Simulation summary

compound & space group & case & method & calculated band gap [eV] & measured \\
\hline
lead diselenide & Pa-3, no. 205 & in the PbS$_2$ lattice & BEEF-vdW & 0.24 & - \\
MgIn2S2Te2 & C2 & - & DFT-HSE06 & 1.93 & - \\
Li$_3$Tl intermetallic & Fm-3m, no. 225 & (111)-plane biaxial strain: +1%, cell clamped out of plane & HISS & 0.00 & - \\
CsRb2Ir3S6 & Cm & -1% biaxial strain in the (001) plane & mBJ & 2.00 & - \\
TiIrRhPt intermetallic & Pmmm, no. 47 & -3% uniaxial deformation along [100] & DFT-PBEsol & 0.00 & - \\
lithium barium tin oxide (Li$_2$BaSnO$_4$) & I-42m, no. 121 & - & SCAN+rVV10 & 3.20 & - \\
zinc molybdenum nitride (ZnMoN$_2$) & P6$_3$/mmc, no. 194 & biaxial ε$_∥$ = -0.5%, (0001) plane & AM05 & 0.23 & - \\
silver zinc lead sulfide (Ag$_2$ZnPbS$_4$) & I-4, no. 82 & - & ωB97X & 5.37 & - \\
double perovskite cesium silver antimony bromide & - & - & DFT-HSE06 & 1.63 & band gap = 1.64 eV (double perovskite, indirect) \\
NiRu$_3$Cu$_8$ intermetallic & P-3m1, no. 164 & - & DFT-HSE06 & 0.00 & - \\
Ge$_3$C & R-3m, no. 166 & (0001)-plane biaxial strain: +2.4%, cell clamped out of plane & HISS & 0.00 & - \\
ordered Hg$_{0.2}$Cd$_{0.8}$S$_{0.2}$Se$_{0.8}$ & Imm2, no. 44 & - & CAM-B3LYP & 3.54 & - \\